Simulation summary

Q: What does rev-vdW-DF2 give for the band of the rock of CH3 bonded to N (the highest in wavenumber of 3 such; 3 modes per cell) at the reacting site after the step Hf-O-H* + Hf(NMe2)4 → Hf-O-Hf(NMe2)3* + HNMe2 (earlier: HfCl4 binds at O-H and loses Cl as HCl, then H2O replaces the grafted group's Cl with OH, releasing HCl (three times)) on α-cristobalite SiO<sub>2</sub>(101) with a single-silanol density of 4.9 nm⁻² (cell area 1.6 nm²) (remark: such values missed their lab check in r2SCAN+rVV10; the product may have lower forms)?
A: The intensity-weighted average harmonic wavenumber is 1242 cm^-1.